First-principles data

Calculations on the reaction Mo(CO)6 → Mo(CO)5* + CO* at a full inhibitor layer of aniline (bound by aniline → C6H6N* + ½ H2; 2.7 per nm²) on bare W(110) slab (1.48 nm² cell) with rev-vdW-DF2//r2SCAN+rVV10 (remark: not checked against measurements; the top may be a constrained point on the way into the layer) yield an ETS relative to the separated reactants of 0.09 eV and a TS energy on the inhibited surface relative to that on the uninhibited surface, each at its best site of 4.93 eV. Calculations on the reaction O-[C6H15Si]* + HfCl4 → O-HfCl3* + [C6H15Si]Cl at a full inhibitor layer of (tert-butyl)(dimethylamino)dimethylsilane (bound by SiMe2(tBu)(NMe2) + H* → SiC6H15* + C2H7N; 2.1 per nm²) on OH-terminated amorphous SiO2 (4.1 OH nm⁻²) (1.45 nm² cell) with optB88-vdW//r2SCAN+rVV10 (remark: not checked against measurements; one patch of a glass that a learned potential made; the slab has a lower form) yield an ETS relative to the separated reactants of 1.52 eV, a reaction barrier from the adsorbed state of 2.38 eV, an adsorbed-product state energy with respect to the isolated reactants of -0.18 eV and an overall energy change of reaction from isolated reactants to isolated products of 0.13 eV. Calculations on the reaction Ru(C6H6)(chd) → Ru(chd)* + C6H6* (Ru(C6H6)(chd) = (benzene)(1,3-cyclohexadiene)ruthenium) at a full inhibitor layer of aniline (bound by aniline → C6H6N* + ½ H2; 1.9 per nm²) on bare Ru(0001) slab (1.57 nm² cell) with r2SCAN+rVV10 (remark: not checked against measurements; a higher saddle may lie on the way; from a constrained structure, not a true saddle; the inhibitors move aside, over an unknown barrier; the top may be a constrained point on the way into the layer) yield an ETS relative to the separated reactants of -0.02 eV and a TS energy on the inhibited surface relative to that on the uninhibited surface, each at its best site of 3.08 eV. Calculations on the reaction MoO2Cl2 → MoO2Cl* + Cl* at a full inhibitor layer of butylphosphonic acid (bound by BuPO3H2 → PC4H10O3* + ½ H2; 4.8 per nm²), less one molecule per cell, on bare Pt(111) slab (1.67 nm² cell) with optB88-vdW//r2SCAN+rVV10 (remark: not checked against measurements; an unconfirmed saddle; the reference layer relaxed to a lower form) yield an ETS relative to the separated reactants of -1.00 eV, a reaction barrier from the adsorbed state of 0.84 eV and a TS energy on the inhibited surface relative to that on the uninhibited surface, each at its best site of 0.11 eV. Calculations on the reaction O-H* + Hf(NMe2)4 → O-Hf(NMe2)3* + HNMe2 (Hf(NMe2)4 = tetrakis(dimethylamido)hafnium) at a full inhibitor layer of butyltrihydroxysilane (bound by Si(nBu)(OH)3 + OH* → SiC4H11O3* + H2O; 4.2 per nm²), less one molecule per cell, on OH-terminated amorphous HfO2 (6.7 OH nm⁻²) (1.19 nm² cell) with HSE06-D3(BJ)//r2SCAN+rVV10 (remark: not checked against measurements; one patch of a glass that a learned potential made; the inhibitors move aside, over an unknown barrier; the reference layer relaxed to a lower form) yield an ETS relative to the separated reactants of 2.24 eV, a reaction barrier from the adsorbed state of 3.22 eV, a TS energy on the inhibited surface relative to that on the uninhibited surface, each at its best site of 4.29 eV, an adsorbed-product state energy with respect to the isolated reactants of 1.42 eV and an overall energy change of reaction from isolated reactants to isolated products of 0.57 eV. With optB88-vdW//r2SCAN+rVV10, we obtain for the reaction Ru(tmm)(CO)3 → Ru(CO)3* + tmm* (Ru(tmm)(CO)3 = tricarbonyl(trimethylenemethane)ruthenium) on bare Cu(110) (1.08 nm² cell) (remark: r2SCAN+rVV10 missed its lab check on barriers; a higher saddle may lie on the way; crowded by its periodic images) an ETS relative to the separated reactants of -1.77 eV. Calculations on the reaction [C8H19O3P]* + Mo(CO)6 → [C8H19O3P]Mo(CO)5* + CO at a full inhibitor layer of octylphosphonic acid (bound by OctPO3H2 → OctPO3H2*; 4.5 per nm²) on OH-terminated amorphous Al2O3 (7.2 OH nm⁻²) (1.11 nm² cell) with HSE06-D3(BJ)//r2SCAN+rVV10 (remark: not checked against measurements; from a constrained structure, not a true saddle; one patch of a glass that a learned potential made; the reference layer relaxed to a lower form; the slab has a lower form) yield an ETS relative to the separated reactants of 5.04 eV and a reaction barrier from the adsorbed state of 5.58 eV. With optB88-vdW//r2SCAN+rVV10, we obtain for the reaction Mo(CO)6 → Mo(CO)5* + CO* at a full inhibitor layer of iodoethane (bound by EtI → C2H5* + I*; 1.7 per nm²) on clean TiN(100) (1.78 nm² cell) (remark: not checked against measurements; the inhibitors move aside, over an unknown barrier) an ETS relative to the separated reactants of -0.36 eV and a TS energy on the inhibited surface relative to that on the uninhibited surface, each at its best site of 0.46 eV. With optB88-vdW//r2SCAN+rVV10, we obtain for the reaction O-H* + MoCl5 → O-MoCl4* + HCl at a full inhibitor layer of trimethoxy(propyl)silane (bound by Si(nPr)(OMe)3 + H* → SiC5H13O2* + CH4O; 2.0 per nm²), less one molecule per cell, on native oxide of tungsten, modeled as amorphous WO3 with 4.1 OH per nm² (1.46 nm² cell) (remark: not checked against measurements; from a constrained structure, not a true saddle; one patch of a glass that a learned potential made) an ETS relative to the separated reactants of -0.18 eV, a reaction barrier from the adsorbed state of 0.92 eV and a TS energy on the inhibited surface relative to that on the uninhibited surface, each at its best site of 0.20 eV.